Simulation summary

According to PBE0@PBE, Cs<sub>2</sub>AgYF<sub>6</sub> (Fm-3m) (at the lattice parameters of Cs<sub>2</sub>NaYF<sub>6</sub>) has a calculated energy gap of 6.14 eV.

At the r2SCAN meta-GGA level, calcite-type gallium borate (R-3c) shows a conduction-band effective mass of 0.53 m0.

According to HSEsol, an ultrathin sheet of platinum disulfide (PtS<sub>2</sub>) has an EA of 4.49 eV.

According to DFT-LDA, CaCo<sub>2</sub>Ge<sub>2</sub> (I4/mmm) has an E<sub>f</sub> of -0.59 eV/atom.

According to HSE06@PBE, Ge3HfO8 (C2/m) has a calculated energy gap of 3.84 eV.

According to SevenNet-0 (machine-learned potential), Mo4MnFeB4 (P4/m) (+3% biaxial strain in the (001) plane, other dimensions held) has a ΔE vs. the undeformed cell of 36.00 meV/atom and an average in-plane stress (tensile positive) of 17.39 GPa.

According to r2SCAN+rVV10, Ge<sub>2</sub>BiSbTe<sub>5</sub> (R3m) (remark: doubtful: it includes the strain energy of another functional's geometry) has an E<sub>f</sub> of -0.11 eV/atom.

According to DFT (PBE), monoclinic Ni<sub>4</sub>B<sub>3</sub> ((100)-plane biaxial strain: +1%) has a DOS within ~0.4 eV of E<sub>F</sub> of 0.447 states/eV per atom, a ΔE vs. the undeformed cell of 1.593 meV/atom and an average in-plane stress (tensile positive) of 3.117 GPa.

According to WC, TaNbC<sub>2</sub> (P-6m2) ((0001)-plane biaxial strain: -0.75%) has a DOS within ~0.2 eV of E<sub>F</sub> of 0.815 states/eV per atom, a ΔE vs. the undeformed cell of 2.982 meV/atom and an average in-plane stress (tensile positive) of -4.940 GPa.

According to DFT (PBEsol), Pb3MgSnS5 (I4mm) (+2% biaxial strain in the (100) plane) has a calculated energy gap of 0.29 eV.

According to DFT (PBEsol), HfTiSn<sub>2</sub>O<sub>8</sub> (P3m1) (remark: doubtful) has a hole eff. mass (directional harmonic avg.) of 3.034 m0.

According to DFT (PBEsol), Mg4SSe2Te (Pm) (remark: without LO-TO splitting) has a highest optical phonon frequency at Γ of 335 1/cm.